First-principles data

* amorphous Si3N4, surface groups: 4.3 NH2/nm² + 4.3 NH/nm², reaction [C4H8O]* + Ru(dmbd)(CO)3 → [C4H8O]Ru(dmbd)(CO)2* + CO (Ru(dmbd)(CO)3 = tricarbonyl(2,3-dimethylbutadiene)ruthenium) at a full inhibitor layer of butanal (bound by butanal → C4H8O*; 0.9 per nm²), A = 1.16 nm², P = 10 Pa: transition-state theory on ωB97M-V//r²SCAN+rVV10 (remark: not checked against measurements; a spectator ligand has slipped on or left its metal; its edge-sharing tetrahedra may be unusually reactive; no saddle was found; one patch of a glass that a learned potential made; the products lie above the transition state; the slab has a lower form; with estimated vibrations) log₁₀ of the net reaction rate per surface site (s⁻¹) at 150 °C, side reactions ignored -20.0, log₁₀ of the net reaction rate per surface site (s⁻¹) at 250 °C, side reactions ignored -16.0, log₁₀ of the net reaction rate per surface site (s⁻¹) at 350 °C, side reactions ignored -13.4
* bare Ru(0001), reaction Hf(NMe2)4 → C8H23HfN4* + H* (by C-H scission; Hf(NMe2)4 = tetrakis(dimethylamido)hafnium) at a full inhibitor layer of CF3COOH (bound by CF3COOH → C2O2F3* + ½ H2; 6.3 per nm²), 1.57 nm² cell, gas at 10 Pa: transition-state theory on r²SCAN+rVV10 (remark: not checked against measurements; a higher saddle may lie on the way; assumes that the H is carried off; other bonds change too; the adsorbed precursor is ionized, so this holds only at about one per cell; the inhibitors move aside, over an unknown barrier; with estimated vibrations) log₁₀ of the net reaction rate per surface site (s⁻¹) at 150 °C, side reactions ignored -27.5, log₁₀ of the net reaction rate per surface site (s⁻¹) at 250 °C, side reactions ignored -23.5, log₁₀ of the net reaction rate per surface site (s⁻¹) at 350 °C, side reactions ignored -20.8
* amorphous SiO2 with 4.1 OH/nm², reaction C2H2N3* + H2O → triazole + OH* at a full inhibitor layer of 1,2,4-triazole (bound by triazole + OH* → C2H2N3* + H2O; 3.4 per nm²), A = 1.45 nm², P = 10 Pa: transition-state theory on HSE06-D3(BJ)//r²SCAN+rVV10 (remark: r2SCAN+rVV10 missed its lab check on layers' densities and losses; one patch of a glass that a learned potential made; the loss may only thin the layer; the slab has a lower form) log₁₀ of the net reaction rate per surface site (s⁻¹) at 150 °C, side reactions ignored 3.7, log₁₀ of the net reaction rate per surface site (s⁻¹) at 250 °C, side reactions ignored 3.1, log₁₀ of the net reaction rate per surface site (s⁻¹) at 350 °C, side reactions ignored 2.7, log₁₀ of the net reaction rate per surface site (s⁻¹) at 450 °C, side reactions ignored 2.4
* amorphous Al2O3 with 7.2 OH per nm², reaction [C2H5O]* + MoCl5 → Cl* + [C2H5O]MoCl4 at a full inhibitor layer of ethanol (bound by EtOH + OH* → C2H5O* + H2O; 5.4 per nm²), less one molecule per cell,, 1.11 nm² cell, gas at 10 Pa: transition-state theory on r²SCAN+rVV10 (remark: not checked against measurements; in the adsorbed product the ligand only bridges to the surface; no saddle was found; one patch of a glass that a learned potential made; the products lie above the transition state; the slab has a lower form; with estimated vibrations) log₁₀ of the net reaction rate per surface site (s⁻¹) at 250 °C, side reactions ignored 3.3, log₁₀ of the net reaction rate per surface site (s⁻¹) at 400 °C, side reactions ignored 3.4, log₁₀ of the net reaction rate per surface site (s⁻¹) at 550 °C, side reactions ignored 2.6
* bare (110) face of tungsten, reaction Mo(PhEt)2 → C16H19Mo* + H* (by C-H scission; Mo(PhEt)2 = bis(ethylbenzene)molybdenum) at a full inhibitor layer of butanal (bound by butanal → C4H7O* + ½ H2; 4.0 per nm²), A = 1.48 nm², P = 10 Pa: transition-state theory on optB88-vdW//r²SCAN+rVV10 (remark: not checked against measurements; assumes that the H is carried off; with estimated vibrations) log₁₀ of the net reaction rate per surface site (s⁻¹) at 150 °C, side reactions ignored -15.1, log₁₀ of the net reaction rate per surface site (s⁻¹) at 250 °C, side reactions ignored -12.8, log₁₀ of the net reaction rate per surface site (s⁻¹) at 350 °C, side reactions ignored -11.2
* amorphous HfO2 with 6.7 OH/nm², reaction Hf(NMe2)4 → HfC8H24N4(H)* (in which the surface's O-H bond parts, with what it took from the surface in brackets; Hf(NMe2)4 = tetrakis(dimethylamido)hafnium) at a full inhibitor layer of acetylacetone (enol) (bound by Hacac + OH* → C5H7O2* + H2O; 3.3 per nm²), less one molecule per cell,, A = 1.19 nm², P = 10 Pa: transition-state theory on r²SCAN+rVV10 (remark: not checked against measurements; from a constrained structure, not a true saddle; one patch of a glass that a learned potential made; the product can fall back, so it assumes a further step that takes 1 s; the top may be a constrained point on the way into the layer; with estimated vibrations) log₁₀ of the net reaction rate per surface site (s⁻¹) at 150 °C, side reactions ignored -13.9, log₁₀ of the net reaction rate per surface site (s⁻¹) at 250 °C, side reactions ignored -15.2, log₁₀ of the net reaction rate per surface site (s⁻¹) at 350 °C, side reactions ignored -16.1
* bare (110) face of molybdenum, reaction Hf(NMe2)4 → Hf(NMe2)3* + NMe2* (Hf(NMe2)4 = tetrakis(dimethylamido)hafnium) at a full inhibitor layer of trimethoxy(propyl)silane (bound by Si(nPr)(OMe)3 → SiC5H13O2* + CH2O* + ½ H2; 2.0 per nm²), A = 1.54 nm², P = 10 Pa: transition-state theory on r²SCAN+rVV10 (remark: not checked against measurements; an unconfirmed saddle; the inhibitors move aside, over an unknown barrier; the product can fall back, so it assumes a further step that takes 1 s; with estimated vibrations) log₁₀ of the net reaction rate per surface site (s⁻¹) at 150 °C, side reactions ignored -15.1, log₁₀ of the net reaction rate per surface site (s⁻¹) at 250 °C, side reactions ignored -15.9, log₁₀ of the net reaction rate per surface site (s⁻¹) at 350 °C, side reactions ignored -16.4
* AlN(0001) surface terminated by NH2 on three quarters of the top Al and by NH3 on the remaining quarter, reaction N-H* + MoO2Br2 → N-MoOBr2(OH)*, A = 1.00 nm², P = 10 Pa: transition-state theory on optB88-vdW//r²SCAN+rVV10 (remark: r2SCAN+rVV10 missed its lab check on sticking probabilities; a lower path may exist; a proton moves first, over the path's highest saddle; includes a surface proton's move; other bonds change too; the polar slab has an unscreened field; the product can fall back, so it assumes a further step that takes 1 s; with estimated vibrations) log₁₀ of the net reaction rate per surface site (s⁻¹) at 150 °C, side reactions ignored -3.7, log₁₀ of the net reaction rate per surface site (s⁻¹) at 250 °C, side reactions ignored -5.8, log₁₀ of the net reaction rate per surface site (s⁻¹) at 350 °C, side reactions ignored -7.2, log₁₀ of the net reaction rate per surface site (s⁻¹) at 450 °C, side reactions ignored -8.2